First-principles data

We ran MACE-MPA-0 (machine-learned potential) on Na2CdSi (space group F-43m) and found that its formation energy is 0.0 eV/atom.